In2GaNSb2 (space group P3m1), (11-20) surface, 4.1 Å film | sX-LDA (remark: doubtful: this k-mesh is coarse for a metal) | conduction band minimum below the vacuum level 3.87 eV
(11-20)-oriented trigonal In₂GaPSb₂ surface (space group P3m1, #156), film thickness 6.5 Å | TASK | conduction band minimum below the vacuum level 3.97 eV
(1 0 0)-oriented monoclinic In₅Cl₃I₂ surface (space group C2/m, #12), film thickness 19.0 Å | WC | conduction band minimum below the vacuum level 3.35 eV
(1 1 0)-oriented tetragonal BeGeSb₂ surface (space group I-42d, #122), film thickness 8.2 Å | DFT-PBEsol | conduction band minimum below the vacuum level 4.55 eV
(1 0 0)-oriented monoclinic CsCu₂Cl₂I surface (space group P2₁/m, #11), film thickness 14.1 Å | GAM | conduction band minimum below the vacuum level 2.34 eV
(0 0 1)-oriented monoclinic Cs₂MoO₂S₂ surface (space group C2/c, #15), film thickness 13.1 Å | DFT-HSE06 | conduction band minimum below the vacuum level 2.69 eV
Sr2ZnO2I2 (space group I4/mmm), sheet, 1 layer | DFT-PBEsol | conduction band minimum below the vacuum level 3.64 eV
Ga2NP (space group Pmc21), (110) surface, 9.1 Å film | DFT-r2SCAN | conduction band minimum below the vacuum level 3.83 eV
(11-20)-oriented trigonal YCu₃P₂ surface (space group P-3m1, #164), film thickness 3.9 Å | DFT (LDA) | conduction band minimum below the vacuum level 4.43 eV
(0 1 0)-oriented monoclinic YBiO₄ surface (space group C2/c, #15), film thickness 11.0 Å | DFT-HSE06 | conduction band minimum below the vacuum level 5.53 eV
(11-20)-oriented rhombohedral Mg₂Zn₃SSe₄ surface (space group R3m, #160), film thickness 8.0 Å | DFT-r2SCAN | conduction band minimum below the vacuum level 3.35 eV
(1 1 0)-oriented monoclinic Pb₃Se₂Te surface (space group P2/m, #10), film thickness 11.4 Å | HSEsol | conduction band minimum below the vacuum level 4.12 eV
(0 1 0)-oriented monoclinic InBiS₂ surface (space group C2/m, #12), film thickness 3.7 Å | DFT (LDA) | conduction band minimum below the vacuum level 4.72 eV
Pb5SnTe6 (space group C2/m), (010) surface, 20.4 Å film | DFT-HSE06 | conduction band minimum below the vacuum level 3.88 eV
(1 1 0)-oriented monoclinic InSnI₃ surface (space group C2/m, #12), film thickness 8.6 Å | DFT-HSE06 | conduction band minimum below the vacuum level 3.27 eV
(0 1 0)-oriented orthorhombic Hg₂ZnS₃ surface (space group Cmc2₁, #36), film thickness 7.0 Å | HSEsol | conduction band minimum below the vacuum level 4.30 eV
W2S3Te, Se substituting for S (site 2 of 3) in a sheet, 16.7% Se | HISS (remark: doubtful: the k-mesh, or the interpolation on it, may be too coarse) | conduction band minimum below the vacuum level 4.23 eV
monoclinic Zr₂Sn₃Se₁₀ (space group C2/m, #12), atomically thin sheet, 1 layer thick | DFT (LDA) | conduction band minimum below the vacuum level 5.44 eV
(1 0 0)-oriented orthorhombic Ag₂GeS₂Se surface (space group Cmc2₁, #36), film thickness 11.8 Å | DFT-HSE06 | conduction band minimum below the vacuum level 4.08 eV
AcPtI, Br-for-I substitution in a sheet, doped with 5.56% bromine | HSE12 | conduction band minimum below the vacuum level 3.95 eV
monoclinic Ga₂Se₃ (space group C2/m, #12), atomically thin sheet, 1 layer thick | PBEsol+D3(BJ) | conduction band minimum below the vacuum level 3.82 eV
(0 0 1)-oriented orthorhombic Na₃Ca₂TaO₆ surface (space group Fddd, #70), film thickness 4.9 Å | r2SCAN+rVV10 | conduction band minimum below the vacuum level 1.06 eV
CdZn2O3 (space group Cc), (010) surface, 10.1 Å film | BEEF-vdW | conduction band minimum below the vacuum level 4.97 eV
(0001)-oriented trigonal CsNa₂Bi surface (space group P-3m1, #164), film thickness 11.4 Å | DFT-PBEsol | conduction band minimum below the vacuum level 1.52 eV